Simulation summary

With HSE06 hybrid DFT, we obtain for VSn in P213 (remark: doubtful: it includes the strain energy of another functional's geometry) a ΔH<sub>f</sub> of 0.12 eV atom⁻¹.

With r2SCAN meta-GGA, we obtain for Al<sub>6</sub>AsSb<sub>5</sub> in P3m1, #156 a ΔH<sub>f</sub> of -0.29 eV atom⁻¹.

With WC, we obtain for CaMgGa<sub>3</sub> in I-4m2, #119 a ΔH<sub>f</sub> of -0.42 eV atom⁻¹.

With HSE06 hybrid DFT, we obtain for Li<sub>2</sub>HgSiS<sub>3</sub>Se in Cm, #8 a ΔH<sub>f</sub> of -0.93 eV atom⁻¹.

With HSE06 hybrid DFT, we obtain for Mg<sub>5</sub>Co in P4/mmm, #123 a ΔH<sub>f</sub> of 0.16 eV atom⁻¹.

With HSE06 hybrid DFT, we obtain for ZnCd4SeTe4 in Imm2 a ΔH<sub>f</sub> of -0.62 eV atom⁻¹.

With r2SCAN meta-GGA, we obtain for CaLaRuNi in Amm2, #38 a ΔH<sub>f</sub> of -0.10 eV atom⁻¹.

With PET-OMat-S+D3(BJ) (machine-learned potential), we obtain for Li<sub>6</sub>Br<sub>2</sub>I<sub>3</sub>Cl in P1, #1 a ΔH<sub>f</sub> of -1.66 eV atom⁻¹.

With rVV10, we obtain for CaMgSbI in R-3m, #166 a ΔH<sub>f</sub> of -1.18 eV atom⁻¹.

With GGA-PBEsol, we obtain for AuAgSn<sub>4</sub> in P2/m, #10 a ΔH<sub>f</sub> of -0.08 eV atom⁻¹.

Calculations on Ca<sub>2</sub>Zn<sub>2</sub>SiGe in P-6m2, #187 with r2SCAN meta-GGA yield a ΔH<sub>f</sub> of -0.57 eV atom⁻¹.

Calculations on A15 Ti<sub>3</sub>Pt with PET-OMat-S (machine-learned potential) yield a ΔH<sub>f</sub> of -0.66 eV atom⁻¹.

Calculations on Al<sub>5</sub>N<sub>2</sub>As<sub>3</sub> in Cm, #8 with WC (remark: doubtful: it includes the strain energy of another functional's geometry) yield a ΔH<sub>f</sub> of -0.72 eV atom⁻¹.

Calculations on CaZnGe2 in R-3m with GGA-PBEsol yield a ΔH<sub>f</sub> of -0.24 eV atom⁻¹.

With HSE06 hybrid DFT, we obtain for In<sub>5</sub>Ga<sub>2</sub>P<sub>3</sub>Bi<sub>4</sub> in R3m, #160 a ΔH<sub>f</sub> of -0.03 eV atom⁻¹.

With GGA-PBEsol, we obtain for Pb<sub>6</sub>S<sub>3</sub>SeTe<sub>2</sub> in C2/m, #12 a ΔH<sub>f</sub> of -0.48 eV atom⁻¹.

With DFT-LDA, we obtain for Ta<sub>2</sub>Ge in I4/mcm, #140 a ΔH<sub>f</sub> of -0.33 eV atom⁻¹.

Calculations on InGa4AlAs6 in P3m1 with r2SCAN meta-GGA yield a ΔH<sub>f</sub> of -0.45 eV atom⁻¹.

Calculations on NaLi<sub>3</sub>ZrSe<sub>4</sub> in P-43m, #215 with WC yield a ΔH<sub>f</sub> of -1.23 eV atom⁻¹.

With GGA-PBEsol, we obtain for PbHg<sub>4</sub>SeTe<sub>4</sub> in R3m, #160 a ΔH<sub>f</sub> of -0.13 eV atom⁻¹.

With SOGGA, we obtain for MgHg<sub>2</sub>Zn<sub>4</sub>O<sub>7</sub> in R3m, #160 (remark: doubtful: it includes the strain energy of another functional's geometry) a ΔH<sub>f</sub> of -1.20 eV atom⁻¹.

Calculations on Ca2AlAsO6 in Fm-3m with r2SCAN meta-GGA yield a ΔH<sub>f</sub> of -2.69 eV atom⁻¹.

Calculations on LiTaN<sub>2</sub> in I-42d, #122 with r2SCAN meta-GGA yield a ΔH<sub>f</sub> of -1.16 eV atom⁻¹.

Calculations on CaYPt<sub>4</sub>Ga<sub>2</sub> in P-6m2, #187 with N12 yield a ΔH<sub>f</sub> of -0.87 eV atom⁻¹.

With r2SCAN+D3(BJ), we obtain for Mg<sub>4</sub>Cd<sub>3</sub>O<sub>7</sub> in I4/mmm, #139 (remark: doubtful: it includes the strain energy of another functional's geometry) a ΔH<sub>f</sub> of -2.23 eV atom⁻¹.

Calculations on Co<sub>2</sub>IrAl<sub>3</sub> in P4/mmm, #123 with MACE-MPA-0 (machine-learned potential) yield a ΔH<sub>f</sub> of -0.72 eV atom⁻¹.

With GGA-PBEsol, we obtain for NbNi<sub>4</sub> in I4/m, #87 a ΔH<sub>f</sub> of -0.23 eV atom⁻¹.

With LAK, we obtain for AuAgIn<sub>4</sub> in P4/mmm, #123 (remark: doubtful: it includes the strain energy of another functional's geometry) a ΔH<sub>f</sub> of -0.11 eV atom⁻¹.

Calculations on AgBO<sub>2</sub> in I-42d, #122 with WC yield a ΔH<sub>f</sub> of -1.43 eV atom⁻¹.

With AM05, we obtain for Hg4SSe2Te in R3m a ΔH<sub>f</sub> of -0.18 eV atom⁻¹.

With PET-MAD-S 1.6 (machine-learned potential), we obtain for SrAgZn in P4/nmm, #129 a ΔH<sub>f</sub> of -0.25 eV atom⁻¹.

Calculations on CsSrScI<sub>6</sub> in P312, #149 with GGA-PBEsol yield a ΔH<sub>f</sub> of -1.67 eV atom⁻¹.